DFT results

Crystal	Symmetry	System	Functional	Result
ordered BaSn0.25Ge0.75O3	No. 1	(001)-plane biaxial strain: -1%	r2SCAN0	calculated band gap 5.72 eV
CuZnO2	P3m1	+2% uniaxial strain along [1-100]	vdW-DF-cx	N(E) within ~0.2 eV of E_F 0.737 states/eV per atom; average band velocity magnitude at E_F 2.026 10⁵ m/s; E(ε) − E(0) 1.378 meV atom⁻¹; uniaxial stress σ (positive in tension) 1.616 GPa
Au4Co3IrTe8	R-3m	-	r²SCAN	density 8.949 g cm⁻³; average nearest-neighbor distance ⟨d_NN⟩ 2.576 Å; length of lattice vector a 7.747 Å; lattice parameter c 23.32 Å; mean Au-site bond distance (CN = 2) 2.593 Å
Co5TlF12	No. 65	-	PBE+U	max. atomic spin moment m_s 2.790 μB